r²SCAN gives Ag2GaAlO4 (P-3m1) a net magnetic moment μ of 0.00 μB/atom.
r²SCAN gives Ni5Cu2Be5Zn2 (P4mm) a net magnetic moment μ of 0.01 μB/atom.
r²SCAN+rVV10 gives Ga6Sn2GeSe9 (P31m) a net magnetic moment μ of 0.00 μB/atom.
r²SCAN gives V2W3Si3C (P63/mcm) a net magnetic moment μ of 0.00 μB/atom.
r²SCAN+rVV10 predicts that KNbSe2 (P21/m) has a net magnetic moment μ of 0.00 μB/atom.
r²SCAN+rVV10 gives Hg2GeTe4 (I-4) a net magnetic moment μ of 0.00 μB/atom.
GGA-PBEsol gives Mo3N2 (R-3m) a net magnetic moment μ of 0.00 μB/atom.
r²SCAN+rVV10 gives K4Pt (P4/mcc) a net magnetic moment μ of 0.00 μB/atom.
HSE predicts that gallium niobate (I41md) has a net magnetic moment μ of 0.00 μB/atom.
r²SCAN predicts that Be2SiS4 (I-42m) has a net magnetic moment μ of 0.00 μB/atom.
r²SCAN+rVV10 gives LiBiGeS4 (P4/nnc) a net magnetic moment μ of 0.00 μB/atom.
r²SCAN+rVV10 gives Cs2GeSbS4I (P21) a net magnetic moment μ of 0.00 μB/atom.
r²SCAN+rVV10 predicts that Hf2Ge3 (Pmmn) has a net magnetic moment μ of 0.00 μB/atom.
r²SCAN+U gives iron oxyfluoride (Pmn21) a net magnetic moment μ of 0.00 μB/atom.
r²SCAN+D4 gives GaSiAsSe (P-6m2) a net magnetic moment μ of 0.00 μB/atom.
HSE gives ZnBe4Te5 (I-4) a net magnetic moment μ of 0.00 μB/atom.